Simulation summary

Within r2SCAN with HSE06 band edges, a Li_Ca center in BaCa2MgSi2O8 (P-3, trigonal) (remark: further charges may be stable) is found to have a (1-/0) level relative to the valence band maximum of 1.46 eV and a (1-/0) level's depth below the conduction band minimum of 5.48 eV.
S on Sb's site in CdGaSbS (R3m) was studied in DFT-HSE06, where its (0/1+) level relative to the valence band maximum equals 0.90 eV and its (0/1+) level's depth below the conduction band minimum equals 0.01 eV.